We ran r²SCAN on CaF2-type PtGa2 and found that its enthalpy of formation is -0.63 eV atom⁻¹. When TiW3Al2C2 in P3m1 is calculated with revPBE, the enthalpy of formation is -0.25 eV atom⁻¹. When RuIrGeV in P4mm is calculated with PBEsol, the enthalpy of formation is -0.26 eV atom⁻¹. When PbGeSeTe in R3m is calculated with LDA, the enthalpy of formation is -0.28 eV atom⁻¹. When ordered Ta0.5Nb0.5C in P4/mmm is calculated with PET-OMAD-S (machine-learned potential), the enthalpy of formation is -0.66 eV atom⁻¹. We ran rSCAN on Li2CuP in P6_3/mmc (remark: doubtful: it includes the strain energy of another functional's geometry) and found that its enthalpy of formation is -0.63 eV atom⁻¹. We ran PBEsol on ordered Ta0.5Nb0.5N in P-3m1 and found that its enthalpy of formation is -1.29 eV atom⁻¹. We ran PBEsol on NbSiC2 in P3m1 and found that its enthalpy of formation is 0.06 eV atom⁻¹. We ran PET-OMat-S (machine-learned potential) on CaBe2P2 in P-3m1 and found that its enthalpy of formation is -0.75 eV atom⁻¹. When Ta3AlC in Pm-3m is calculated with PET-OMAD-S (machine-learned potential), the enthalpy of formation is -0.29 eV atom⁻¹. We ran r²SCAN on TiMoC in P3m1 and found that its enthalpy of formation is -0.56 eV atom⁻¹. When Na2BeO2 in I4/mmm is calculated with SevenNet-l3i5 (machine-learned potential), the enthalpy of formation is -1.80 eV atom⁻¹. We ran PBEsol on Ni2RuGa3 in P-3m1 and found that its enthalpy of formation is -0.36 eV atom⁻¹. We ran MACE-MPA-0 (machine-learned potential) on HfTaC2 in P-6m2 and found that its enthalpy of formation is -0.60 eV atom⁻¹. We ran vdW-DF-C09 on YGaN2 in I-42d (remark: doubtful: it includes the strain energy of another functional's geometry) and found that its enthalpy of formation is -1.25 eV atom⁻¹. When Nb6SnSb in Pm-3 is calculated with PBEsol, the enthalpy of formation is -0.29 eV atom⁻¹. We ran r²SCAN on NiRhAl in P3m1 and found that its enthalpy of formation is -0.37 eV atom⁻¹. We ran PET-MAD-S 1.6 (machine-learned potential) on Al3N2As in I-4m2 and found that its enthalpy of formation is -0.98 eV atom⁻¹. We ran r2SCAN+D3(BJ)-ATM on W2IrCu in Pmm2 and found that its enthalpy of formation is 0.03 eV atom⁻¹. We ran PET-MAD-S 1.6 (machine-learned potential) on AlCu in P-6m2 and found that its enthalpy of formation is -0.13 eV atom⁻¹. In the lab, AlCu (η2, C2/m) shows a formation enthalpy of -39.9 kJ/mol. When Ti2CO in R-3m is calculated with r²SCAN, the enthalpy of formation is -1.99 eV atom⁻¹. When TiTaNbC3 in I4mm is calculated with PET-OMAD-S (machine-learned potential), the enthalpy of formation is -0.80 eV atom⁻¹. We ran PBE on CaIn2 in P6_3/mmc and found that its enthalpy of formation is -0.45 eV atom⁻¹. When HfNbN2 in P-6m2 is calculated with PBEsol, the enthalpy of formation is -1.55 eV atom⁻¹.